DFT results

Q: What does PBE+D3 give for ordered Cd0.5Zn0.5S in P-4m2 (under biaxial strain of +0.5% in the (110) plane)?
A: The E_strained − E_unstrained is 0.192 meV/atom and the average of the two in-plane principal stresses (tension taken as positive) is 0.330 GPa.

Q: What does MACE-MPA-0 (machine-learned potential) give for YScInN3 in I4mm (under biaxial strain of -2% in the (100) plane)?
A: The E_strained − E_unstrained is 11.02 meV/atom and the average of the two in-plane principal stresses (tension taken as positive) is -6.974 GPa.

Q: What does MACE-MPA-0 (machine-learned potential) give for ordered InGa0.5Al0.5O3 in P-6m2 (under uniaxial strain of +1% in the [0001] direction)?
A: The E_strained − E_unstrained is 0.758 meV/atom and the uniaxial stress σ (positive in tension) is 2.051 GPa.

Task: estimate the SevenNet-l3i5 (machine-learned potential) result for ordered Cd0.5Zn0.5O in P3m1 (under biaxial strain of -1% in the (0001) plane).
Answer: E_strained − E_unstrained 1.231 meV/atom and average of the two in-plane principal stresses (tension taken as positive) -1.358 GPa